Simulation summary

formula & system & method & remark & result \\
\hline
interstitial B at the coincidence interface of Al3Sc(111) with Ti(0001) & one solute atom per 0.87 nm², matched at 1:4 surface cells, rotated by 0°, Ti strained by -1.6% and -1.6% & PBEsol & the same calculation in r2SCAN missed its lab check; an idealized interface, with no sites tried inside the Ti; a lower, rearranged form isn't counted; the conductor would break within itself first & Rice-Wang embrittlement energy per solute atom, signed negative for embrittlers and positive for cohesion enhancers, solute ending up on the Al3Sc fracture surface 0.37 eV \\
Al at the Σ5 (310)[001] symmetric tilt grain boundary in fcc Ir & one solute atom per 0.94 nm² & r²SCAN & only its sign was checked against measurements & ΔW_sep per solute atom (Rice-Wang), as-cleaved solute site, negative for embrittlement 0.15 eV; ΔW_sep (solute at its as-cleaved surface site) 0.03 J/m^2 \\
O at the coincidence interface of Mo(110) with bcc Ta(110) & one solute atom per 0.63 nm², matched at 9:8 surface cells, rotated by 19.5°, Ta strained by 1.1% and 1.1% & r²SCAN & this method missed its lab check; an idealized interface, with no sites tried inside the Ta; an atom of the conductor has entered the other material & ΔW_sep per solute atom (Rice-Wang), solute on the Ta fracture surface, negative for embrittlement -2.55 eV; change in work of separation per unit area (solute on the Ta fracture surface) -0.65 J/m^2 \\
P substituting for Sc at the Σ3 (112)[1-10] symmetric tilt grain boundary in L12 Al3Sc & one solute atom per 1.64 nm² & r²SCAN & not checked against measurements; the host has moments that may be an artifact; the cut leaves faces that lie above the crystal's plain ones & change in ideal work of separation per segregant atom, Rice-Wang thermodynamic model, segregant at its most favourable site on either fracture surface (negative if embrittling) -1.38 eV; change in work of separation per area, solute in the most favourable surface site on either side of the fracture -0.14 J/m^2; FS segregation energy of the solute from a substitutional site in bulk Al3Sc, minimum-energy site on either fracture surface (negative = bound) -3.43 eV \\
Ag at the coincidence interface of Cu(111) with two sheets of graphene & one solute atom per 0.66 nm², matched at 12:13 surface cells, rotated by 16.1°, graphene strained by -1.5% and -1.5% & RPBE+D4 & the same calculation in r2SCAN missed its lab check; an idealized interface, with no sites tried inside the graphene & ΔW_sep per solute atom (Rice-Wang), solute on the Cu fracture surface, negative for embrittlement 0.03 eV \\
O at the Σ13 (431)[-111] symmetric tilt grain boundary in fcc Cu & one solute atom per 0.98 nm² & PBEsol & only its sign in r2SCAN was checked against measurements & change in ideal work of separation per segregant atom, Rice-Wang thermodynamic model, segregant at its most favourable site on either fracture surface (negative if embrittling) -0.98 eV \\
Cl substituting for Al at the coincidence interface of Al3Sc(111) with Si-terminated 3C-SiC(111) & area per solute 1.16 nm², supercell with 4:13 surface cells, rotation angle 13.9°, in-plane strains in SiC of 4.1% and 4.1% & r²SCAN & this method missed its lab check; an idealized interface, with no sites tried inside the SiC; the conductor would break within itself first & Rice-Wang embrittlement energy per solute atom, signed negative for embrittlers and positive for cohesion enhancers, solute ending up on the Al3Sc fracture surface -1.63 eV; segregation-induced change in W_sep per unit area (solute staying on the Al3Sc fracture surface) -0.23 J/m^2 \\
interstitial N at the coincidence interface of C54 TiSi2(001) with Si-terminated 3C-SiC(111) & one solute atom per 0.59 nm², matched at 3:7 surface cells, rotated by 10.7°, SiC strained by 1.6% and 1%, with a the shortest axis and c the longest & RPBE & the same calculation in r2SCAN missed its lab check; an idealized interface, with no sites tried inside the SiC; includes a transfer of charge that parted faces wouldn't have & Rice-Wang embrittlement energy per solute atom, signed negative for embrittlers and positive for cohesion enhancers, solute ending up on the SiC fracture surface 0.46 eV \\
titanium atom replacing aluminum at the Σ3 [1-10](111) symmetric tilt grain boundary in RhAl of CsCl type & one solute per 0.61 nm² of boundary area & r²SCAN & not checked against measurements; the fracture surfaces are metastable & change in ideal work of separation per segregant atom, Rice-Wang thermodynamic model, segregant at its most favourable site on either fracture surface (negative if embrittling) -0.53 eV; change in work of separation per area, solute in the most favourable surface site on either side of the fracture -0.14 J/m^2; FS segregation energy of the solute from a substitutional site in bulk RhAl, minimum-energy site on either fracture surface (negative = bound) -0.71 eV \\
interstitial C at the coincidence interface of Si-terminated NiSi2(111) with Ti-terminated TiN(111) & area per solute 0.88 nm², supercell with 7:12 surface cells, rotation angle 10.9°, in-plane strains in TiN of -2.8% and -2.8% & RPBE & the same calculation in r2SCAN missed its lab check; an idealized interface, with no sites tried inside the TiN; the conductor would break within itself first & Rice-Wang embrittlement energy per solute atom, signed negative for embrittlers and positive for cohesion enhancers, solute ending up on the TiN fracture surface -0.97 eV \\
Sc-site Cu at the commensurate Al3Sc(111)/TiN(111) heterointerface, Ti-terminated on the TiN side & area per solute 0.87 nm², supercell with 1:4 surface cells, rotation angle 0°, in-plane strains in TiN of -3.4% and -3.4% & RPBE & the same calculation in r2SCAN missed its lab check; an idealized interface, with no sites tried inside the TiN; the conductor would break within itself first & Rice-Wang embrittlement energy per solute atom, signed negative for embrittlers and positive for cohesion enhancers, solute ending up on the Al3Sc fracture surface 0.69 eV \\
Cu at the bcc Mo Σ9 (221)[1-10] symmetric tilt GB & one solute per 0.89 nm² of boundary area & r²SCAN & only its sign was checked against measurements & change in ideal work of separation per segregant atom, Rice-Wang thermodynamic model, segregant at its most favourable site on either fracture surface (negative if embrittling) -0.06 eV; change in work of separation per area, solute in the most favourable surface site on either side of the fracture -0.01 J/m^2 \\
interstitial carbon at the coincidence boundary between NiAl(110) and the Si-terminated (111) surface of 3C-SiC & area per solute 1.16 nm², supercell with 10:14 surface cells, rotation angle 10.9°, in-plane strains in SiC of 1.4% and -0.6% & PBEsol & the same calculation in r2SCAN missed its lab check; an idealized interface, with no sites tried inside the SiC & Rice-Wang embrittlement energy per solute atom, signed negative for embrittlers and positive for cohesion enhancers, solute ending up on the NiAl fracture surface 0.13 eV \\
O solute at the Rh(111)∥bcc-Ta(110) CSL interface & area per solute 0.75 nm², surface cell ratio 6:5, relative rotation 19.5°, residual Ta strain -0.4% / -2.4% & PBEsol & the same calculation in r2SCAN missed its lab check; an idealized interface, with no sites tried inside the Ta; the conductor would break within itself first & ΔW_sep per solute atom (Rice-Wang), solute on the Rh fracture surface, negative for embrittlement 1.16 eV \\
interstitial F atom at the 3C-SiC(111)/tetragonal MoSi2(110) coincidence interface with Si termination on the SiC side & area per solute 0.71 nm², supercell with 4:9 surface cells, rotation angle 0.1°, in-plane strains in SiC of -2% and -2.3% & PBEsol & the same calculation in r2SCAN missed its lab check; an idealized interface, with no sites tried inside the SiC; includes a transfer of charge that parted faces wouldn't have & Rice-Wang embrittlement energy per solute atom, signed negative for embrittlers and positive for cohesion enhancers, solute ending up on the SiC fracture surface -3.53 eV \\
interstitial B at the Σ11 symmetric tilt grain boundary (113)[1-10] in NiSi2 with the fluorite (CaF2) structure & one solute per 0.72 nm² of boundary area & PBEsol & not checked against measurements & change in ideal work of separation per segregant atom, Rice-Wang thermodynamic model, segregant at its most favourable site on either fracture surface (negative if embrittling) 0.04 eV \\
Cl substituting for Ti at the coincidence interface of C54 TiSi2(001) with Ru(0001) & solute coverage of one atom per 0.79 nm², 1 surface cells matched to 3, twisted by 29.9°, Ru under 2% and 1.4% strain, shortest axis taken as a and longest as c & PBEsol & the same calculation in r2SCAN missed its lab check; an idealized interface, with no sites tried inside the Ru; the conductor would break within itself first & Rice-Wang embrittlement energy per solute atom, signed negative for embrittlers and positive for cohesion enhancers, solute ending up on the TiSi2 fracture surface -5.09 eV \\
Ta at the coincidence interface of Mo(001) with TiN(001) & one solute atom per 0.79 nm², matched at 8:9 surface cells, rotated by 45°, TiN strained by -0.7% and -0.7% & RPBE & the same calculation in r2SCAN missed its lab check; an idealized interface, with no sites tried inside the TiN & Rice-Wang embrittlement energy per solute atom, signed negative for embrittlers and positive for cohesion enhancers, solute ending up on the TiN fracture surface 4.98 eV \\
O solute at the Cu(111)∥bcc-Ta(110) CSL interface & area per solute 0.78 nm², surface cell ratio 14:10, relative rotation 10.2°, residual Ta strain 3.1% / -2.7% & r²SCAN & this method missed its lab check; an idealized interface, with no sites tried inside the Ta; the conductor would break within itself first & ΔW_sep per solute atom (Rice-Wang), solute on the Cu fracture surface, negative for embrittlement 2.36 eV; change in work of separation per unit area (solute on the Cu fracture surface) 0.49 J/m^2 \\
Cu at the (10-12)[1-210] symmetric tilt grain boundary in hcp Ru & one solute atom per 0.69 nm² & r²SCAN & only its sign was checked against measurements & ΔW_sep per solute atom (Rice-Wang), as-cleaved solute site, negative for embrittlement -0.22 eV; ΔW_sep (solute at its as-cleaved surface site) -0.05 J/m^2 \\
Th at the coincidence interface of Ir(111) with β-Si3N4(0001) & one solute atom per 1.60 nm², matched at 25:3 surface cells, rotated by 30°, Si3N4 strained by 3.2% and 3.2% & PBEsol & the same calculation in r2SCAN missed its lab check; an idealized interface, with no sites tried inside the Si3N4; includes a transfer of charge that parted faces wouldn't have & Rice-Wang embrittlement energy per solute atom, signed negative for embrittlers and positive for cohesion enhancers, solute ending up on the Si3N4 fracture surface 1.93 eV \\
Mn at the Ir(111)/TiN(111) coincidence interface with Ti-terminated TiN & area per solute 1.02 nm², supercell with 16:13 surface cells, rotation angle 13.9°, in-plane strains in TiN of 0.8% and 0.8% & RPBE & the same calculation in r2SCAN missed its lab check; an idealized interface, with no sites tried inside the TiN; the conductor would break within itself first & ΔW_sep per solute atom (Rice-Wang), solute on the Ir fracture surface, negative for embrittlement -0.05 eV \\
S in fcc Rh at the Σ = 11 symmetric tilt boundary, GB plane (113), rotation axis [1-10] & one solute per 0.84 nm² of boundary area & RPBE & only its sign in r2SCAN was checked against measurements & change in ideal work of separation per segregant atom, Rice-Wang thermodynamic model, segregant at its most favourable site on either fracture surface (negative if embrittling) -2.79 eV \\
Al in place of W at the WSi2(110) (tetragonal) / TiN(111) (Ti-terminated) coincidence interface & area per solute 0.71 nm², supercell with 4:9 surface cells, rotation angle 0.2°, in-plane strains in TiN of 1.2% and 0.4% & PBEsol & the same calculation in r2SCAN missed its lab check; an idealized interface, with no sites tried inside the TiN; the conductor would break within itself first & Rice-Wang embrittlement energy per solute atom, signed negative for embrittlers and positive for cohesion enhancers, solute ending up on the WSi2 fracture surface -1.14 eV \\